Calculated properties

* Mg2Pt2Zn (Immm, No. 71): r2SCAN mean Bader basin volume (Mg) 6.0 Å³, mean Bader basin volume (Pt) 29.2 Å³, mean Bader basin volume (Zn) 14.7 Å³
* CuAuZn6 (P-1): r2SCAN mean Bader basin volume (Cu) 14.5 Å³, mean Bader basin volume (Au) 21.2 Å³, mean Bader basin volume (Zn) 13.3 Å³
* BrI4K (P-1, No. 2): r²SCAN+rVV10 mean Bader basin volume (K) 22.8 Å³, mean Bader basin volume (I) 47.6 Å³, mean Bader basin volume (Br) 38.3 Å³
* NiPt2Cu (R-3m): r2SCAN mean Bader basin volume (Ni) 10.5 Å³, mean Bader basin volume (Pt) 16.3 Å³, mean Bader basin volume (Cu) 11.0 Å³
* CrSb2 (C2/c, No. 15): r2SCAN mean Bader basin volume (Cr) 14.6 Å³, mean Bader basin volume (Sb) 30.9 Å³
* Al3AuGa4La2 (P-4m2, No. 115): r2SCAN mean Bader basin volume (La) 23.1 Å³, mean Bader basin volume (Au) 25.6 Å³, mean Bader basin volume (Ga) 23.9 Å³, mean Bader basin volume (Al) 12.4 Å³
* rhombohedral FOY (R-3m, No. 166): r2SCAN mean Bader basin volume (Y) 12.1 Å³, mean Bader basin volume (O) 14.5 Å³, mean Bader basin volume (F) 12.7 Å³
* F5HK6 (C2/m, No. 12): r2SCAN mean Bader basin volume (K) 20.2 Å³, mean Bader basin volume (H) 18.1 Å³, mean Bader basin volume (F) 18.3 Å³
* Br5FrRb4 (Immm, No. 71): r²SCAN+rVV10 mean Bader basin volume (Fr) 44.4 Å³, mean Bader basin volume (Rb) 30.3 Å³, mean Bader basin volume (Br) 49.0 Å³
* AlCr2Te6Tl2 (C2/m, No. 12): r²SCAN+rVV10 mean Bader basin volume (Tl) 30.8 Å³, mean Bader basin volume (Al) 7.5 Å³, mean Bader basin volume (Cr) 12.4 Å³, mean Bader basin volume (Te) 38.1 Å³
* MgI2·2H2O (C2/m, No. 12): r²SCAN+rVV10 mean Bader basin volume (Mg) 5.7 Å³, mean Bader basin volume (O) 19.5 Å³, mean Bader basin volume (H) 2.5 Å³, mean Bader basin volume (I) 50.2 Å³
* BiMg2O6V (Cmcm, No. 63): r2SCAN mean Bader basin volume (Bi) 21.6 Å³, mean Bader basin volume (Mg) 5.0 Å³, mean Bader basin volume (V) 7.3 Å³, mean Bader basin volume (O) 15.6 Å³
* La2N5W2 (P4/mmm, No. 123): r2SCAN mean Bader basin volume (La) 18.1 Å³, mean Bader basin volume (W) 12.4 Å³, mean Bader basin volume (N) 12.3 Å³
* MgAl4O7 (C2/c): r2SCAN mean Bader basin volume (Mg) 5.0 Å³, mean Bader basin volume (Al) 3.5 Å³, mean Bader basin volume (O) 16.6 Å³
* W6Mo5Cr (P-1): r2SCAN mean Bader basin volume (W) 16.4 Å³, mean Bader basin volume (Mo) 15.1 Å³, mean Bader basin volume (Cr) 11.5 Å³
* ScHfAs2 (R-3m): r2SCAN mean Bader basin volume (Sc) 11.0 Å³, mean Bader basin volume (Hf) 14.1 Å³, mean Bader basin volume (As) 27.4 Å³